{"compound": "Ga2IrHf5", "space_group": "Fmmm, no. 69", "system": "neutral Ir_Ga, 32-atom host supercell, chemical potentials taken from the elemental phases", "method": "r²SCAN+SOC", "remark": "doubtful: it includes the strain energy of another functional's geometry", "defect formation enthalpy ΔHf [eV]": -0.9}
{"compound": "BaPtTeO6", "space_group": "P312", "system": "(11-20) surface, 7.9 Å film", "method": "HSE06", "remark": "doubtful: the cells may differ in a second way, such as a distortion that only some of them made, so their differences needn't come from the stated change", "computed E_gap [eV]": 2.1}
{"compound": "InTi3", "space_group": "Pmmn, no. 59", "method": "r²SCAN+rVV10", "computed E_gap [eV]": 0.0}
{"compound": "AgPd5Y2", "space_group": "I4/mmm, no. 139", "system": "Cu_Ag, on 1 of 4 sublattice sites", "method": "r2SCAN", "remark": "doubtful", "density of states within about 0.4 eV of the Fermi energy [states/eV per atom]": 0.164}